Computed values

Crystal & Symmetry & System & Method & Calculated band gap [eV] & observed \\
\hline
kyawthuite (BiSbO$_4$) & - & -1% (001) biaxial strain & HSE06@PBE & 4.18 & - \\
In$_3$P$_2$Sb & P3m1, No. 156 & +1% (0001) biaxial strain & HSE06 & 0.00 & - \\
SnO & Pmn21 & - & HSE06@PBE & 2.16 & SnO (P4/nmm): band gap = 0.7 eV \\
B$_2$NP & Cm, No. 8 & +1.5% (001) biaxial strain & PBEsol & 0.86 & - \\
SnCa$_6$GeO$_2$ & P4/mmm, No. 123 & +1.2% (001) biaxial strain & PBEsol & 0.00 & - \\
Cu$_3$AgCo & I4mm, No. 107 & +0.8% (001) biaxial strain & PBEsol & 0.00 & - \\
In$_4$SeS$_3$ & P1, No. 1 & -1.5% (001) biaxial strain & r2SCAN+D4 & 1.35 & - \\
GaIn$_2$As$_3$ & P3m1, No. 156 & - & HSEsol & 0.25 & - \\
TaInPb$_2$O$_6$ & Pmm2, No. 25 & - & r2SCAN+rVV10 & 2.91 & - \\
InCuCl$_4$ & R$\bar{3}$m, No. 166 & - & PBE & 0.57 & - \\
Al$_3$As$_2$Sb & P3m1, No. 156 & - & PBEsol & 0.52 & - \\
Cs2AgSbCl6 double perovskite & Fm-3m & +2% biaxial strain in the (110) plane, other dimensions held & LDA & 1.01 & - \\